r2SCAN molecular dynamics predicts that the recoil ejection of H from the surface of GaAs(100)-(2×2), ending in As dimers with one H each (outward normal impulse on an outermost hydrogen atom bound to 1 surface arsenic atom, 1.28 nm² simulation cell at 0 K) (remark: not checked against measurements) has an outward kinetic energy left to the H once it has escaped (estimated after a recoil of 3.245 eV) of 0.08 eV and an outward kinetic energy left to the H once it has escaped (estimated after a recoil of 4.66 eV) of 1.52 eV.